When CaLi₂O₄Si [I-42m] is calculated with r²SCAN, the hydrostatic piezoelectric coefficient dh is 0.0 pC/N, the maximum shear-mode piezoelectric charge coefficient is 25.5 pC/N and the k²_max (thickness-shear mode) is 13.9 %.
When beta-Li₃O₄P [Pmn2₁] is calculated with r²SCAN, the hydrostatic piezoelectric coefficient dh is 0.2 pC/N, the minimum principal strain per unit electric field along the polar axis is -3.3 pC/N, the maximum shear-mode piezoelectric charge coefficient is 8.2 pC/N and the k²_max (thickness-shear mode) is 6.7 %.
When BeGeF4 [P21] is calculated with r²SCAN, the hydrostatic piezoelectric coefficient dh is 13.9 pC/N, the maximum shear-mode piezoelectric charge coefficient is 37.7 pC/N and the k²_max (thickness-shear mode) is 9.1 %.
We ran r²SCAN on Na₂O₁₁Si₄Ti [I4] and found that its hydrostatic piezoelectric coefficient dh is 3.8 pC/N, its minimum principal strain per unit electric field along the polar axis is -0.4 pC/N, its maximum shear-mode piezoelectric charge coefficient is 3.9 pC/N and its k²_max (thickness-shear mode) is 1.1 %.
When Na2Sb(AsF6)F6 [P312] is calculated with r²SCAN, the hydrostatic piezoelectric coefficient dh is 0.0 pC/N, the maximum shear-mode piezoelectric charge coefficient is 19.7 pC/N and the k²_max (thickness-shear mode) is 5.5 %.
We ran r²SCAN on Na3AsS3 [R3c] and found that its hydrostatic piezoelectric coefficient dh is 23.1 pC/N, its minimum principal strain per unit electric field along the polar axis is -5.0 pC/N, its maximum shear-mode piezoelectric charge coefficient is 29.3 pC/N and its k²_max (thickness-shear mode) is 8.6 %.
We ran r2SCAN+rVV10 on ordered Na₀.₂Li₀.₈I [Cmc2₁] and found that its hydrostatic piezoelectric coefficient dh is 3.0 pC/N, its minimum principal strain per unit electric field along the polar axis is -15.5 pC/N, its maximum shear-mode piezoelectric charge coefficient is 41.5 pC/N and its k²_max (thickness-shear mode) is 15.6 %.
We ran r2SCAN+rVV10 on LiGaCl4 [I-4] and found that its hydrostatic piezoelectric coefficient dh is 0.0 pC/N, its maximum shear-mode piezoelectric charge coefficient is 30.0 pC/N and its k²_max (thickness-shear mode) is 4.9 %.
We ran r2SCAN+rVV10 on Be₂Cl₅Cs [P31m] and found that its hydrostatic piezoelectric coefficient dh is 10.0 pC/N, its minimum principal strain per unit electric field along the polar axis is -0.2 pC/N, its maximum shear-mode piezoelectric charge coefficient is 10.0 pC/N and its k²_max (thickness-shear mode) is 2.4 %.
We ran r²SCAN on LiMgH3 [Pna21] and found that its hydrostatic piezoelectric coefficient dh is 6.9 pC/N, its minimum principal strain per unit electric field along the polar axis is -0.2 pC/N, its maximum shear-mode piezoelectric charge coefficient is 5.7 pC/N and its k²_max (thickness-shear mode) is 0.9 %.
When CaH₆MgOs [F-43m] is calculated with r²SCAN, the hydrostatic piezoelectric coefficient dh is 0.0 pC/N, the maximum shear-mode piezoelectric charge coefficient is 28.1 pC/N and the k²_max (thickness-shear mode) is 18.0 %.
We ran r²SCAN on NaO₂Ta [R3m] and found that its hydrostatic piezoelectric coefficient dh is 0.4 pC/N, its minimum principal strain per unit electric field along the polar axis is -0.2 pC/N, its maximum shear-mode piezoelectric charge coefficient is 3.7 pC/N and its k²_max (thickness-shear mode) is 0.7 %.